Calculated properties

1. amorphous InGaZnO$_{4}$ cooled from the melt at 3 K/ps, In atom (bonded to 6 O; 3.94 Å from the defect) at interstitial H (charge -1; as H on metal; nearest metals Ga at 1.6 Å, Zn at 1.8 Å, Zn at 2.5 Å, Ga at 2.6 Å and Zn at 2.7 Å): r²SCAN (remark: such values missed their lab check, which had only other elements; a learned potential made the glass; usually not the lowest form at this charge) C_Q(¹¹⁵In) -261 MHz, quadrupole asymmetry parameter η 0.72
2. amorphous phase of In-Ga-Zn-O with 2:1:1 cation stoichiometry, In atom (bonded to 6 O; 3.46 Å from the defect) at interstitial H (charge -1; as a hydroxyl; nearest metals Zn at 2.4 Å, Ga at 2.9 Å, In at 2.9 Å, In at 2.9 Å and In at 3.0 Å): r²SCAN (remark: such values missed their lab check, which had only other elements; a learned potential made the glass; it may ionize in a larger cell; metals trap two of the electrons, and in HSE06 such forms are almost never as stable as charge +1) C_Q(¹¹⁵In) 110 MHz, quadrupole asymmetry parameter η 0.30
3. amorphous phase of In-Ga-Zn-O with 2:2:1 cation stoichiometry, In atom (bonded to 5 O; 2.69 Å from the defect) at interstitial H (charge +1; as a hydroxyl; nearest metals Zn at 2.4 Å, In at 2.6 Å, In at 2.7 Å, Zn at 2.8 Å and Ga at 2.9 Å): HSE06 on r²SCAN geometries (remark: such values missed their lab check, which had only other elements; a learned potential made the glass) C_Q(¹¹⁵In) -163 MHz
4. amorphous In-Ga-Zn oxide (In:Ga:Zn = 10:1:1), In atom (with a share of the trapped electrons; neighbours O at 2.14, 2.14, 2.15 and 2.16 Å; nearest metal In at 3.13 Å; 1.84 Å from the defect) at an O vacancy (charge 0; the missing O was bonded to 3 In; nearest metals In at 1.8 Å, In at 2.3 Å, In at 2.3 Å, In at 3.1 Å and In at 3.6 Å): r²SCAN (remark: such values missed their lab check, which had only other elements; a learned potential made the glass; it may ionize in a larger cell) C_Q(¹¹⁵In) 229 MHz, quadrupole asymmetry parameter η 0.63
5. amorphous phase of In-Ga-Zn-O with 3:1:2 cation stoichiometry, In atom (with a share of the trapped electrons; neighbours O at 2.15, 2.16, 2.22 and 2.31 Å; nearest metal In at 2.82 Å; 2.38 Å from the defect) at interstitial H (charge -1; as a hydroxyl; nearest metals Zn at 2.3 Å, In at 2.4 Å, In at 2.7 Å, In at 2.8 Å and In at 3.0 Å): r²SCAN (remark: such values missed their lab check, which had only other elements; a learned potential made the glass; metals trap two of the electrons, and in HSE06 such forms are almost never as stable as charge +1; includes a lasting rearrangement of the glass) C_Q(¹¹⁵In) 220 MHz, quadrupole asymmetry parameter η 0.39
6. amorphous-phase In$_{2}$O$_{3}$, In atom (neighbours O at 2.06, 2.11, 2.14 and 2.17 Å; H at 1.88 Å; nearest metal In at 3.17 Å; 1.88 Å from the defect) at an O vacancy holding two H (charge +2; as one H on metal and a hydroxyl; the missing O was bonded to 4 In; nearest metals In at 2.1 Å, In at 2.5 Å, In at 2.8 Å, In at 2.9 Å and In at 3.5 Å): LAK on r²SCAN geometries (remark: such values missed their lab check, which had only other elements; a learned potential made the glass) C_Q(¹¹⁵In) 265 MHz, quadrupole asymmetry parameter η 0.76
7. amorphous phase of In-Ga-Zn-O with 4:1:1 cation stoichiometry, In atom (bonded to 5 O; to 6 O without the defect; 2.82 Å from the defect) at interstitial H (charge -1; as a hydroxyl; nearest metals In at 2.6 Å, In at 2.6 Å, Zn at 2.7 Å, In at 2.8 Å and In at 2.8 Å): HSE06 on r²SCAN geometries (remark: such values missed their lab check, which had only other elements; a learned potential made the glass; metals trap two of the electrons, and in HSE06 such forms are almost never as stable as charge +1) C_Q(¹¹⁵In) -322 MHz